{"formula": "Cd3Zn2TeSe4", "sg": "No. 1", "xc": "HSE06+D3", "bulk modulus in HSE06 [GPa]": 59, "shear modulus in HSE06 [GPa]": 20, "Young's modulus in HSE06 [GPa]": 53, "mean sound speed [km/s]": 2.071, "shear modulus of the softest plane and direction [GPa]": 11.1}
{"formula": "double perovskite Ba2MgMoO6", "xc": "HSE", "bulk modulus in HSE06 [GPa]": 133, "shear modulus in HSE06 [GPa]": 80, "Young's modulus in HSE06 [GPa]": 200}